Calculated properties

[r2SCAN+rVV10] (101)-oriented alpha-cristobalite SiO2 with 4.9 Q3 Si-OH surface sites per nm², band of the bend of OH bonded to Hf and Si (one mode per cell) at the reacting site after the step O-SiMe3* + HfCl4 → O-HfCl3* + SiMe3Cl (earlier: SiMe3(NMe2) binds at O-H and loses NMe2 as HNMe2), cell area 1.6 nm² (remark: such values missed their lab check in r2SCAN+rVV10; the product may have lower forms): harmonic vibrational frequency = 1141 cm-1, harmonic band position after H → D exchange = 871 cm-1